DFT-LDA gives Bi substituting for Te (site 2 of 4) in TiMo2Se2Te4 (space group P3m1) (1 in 16) (remark: doubtful: the moment doesn't fit the electron count, so bands are partly filled on this k-mesh) a computed gap between the highest occupied and lowest unoccupied levels of 0.000 eV.

hybrid DFT (HSE06) gives a neutral Ga-on-Cu antisite in PdCuGaO4 (space group Imma) (28-atom cell) (remark: doubtful: the moment doesn't fit the electron count, so bands are partly filled on this k-mesh) a computed gap between the highest occupied and lowest unoccupied levels of 0.000 eV, a total spin magnetic moment of the cell of 1 μB and a max. atomic spin moment m_s of 0.567 μB.